First-principles data

unimolecular gas-phase decomposition of Mo(C4H6)(CO) to Mo(C4H6) + CO, ligand: butadiene / ωB97M-V//ωB97X-D3(BJ) (remark: not checked against measurements; a ground state's spin is unsure) / bond dissociation energy D_0: 1.95 eV